Simulation summary

[RS-DDH] MnAlF5 (Cmcm), Ga-on-Al substitution, 1 out of 6: calculated max. energy gap near E_F = 8.359 eV, calculated electronic gap between occupied and empty levels = 8.359 eV, total spin moment per cell = 30 μ_B, highest spin moment of any atom = 4.682 μ_B
[HSE12+SOC] Hf2Sn2Ge4SO15 (Cm), middle dopant pair: calculated max. energy gap near E_F = 2.387 eV, calculated electronic gap between occupied and empty levels = 2.387 eV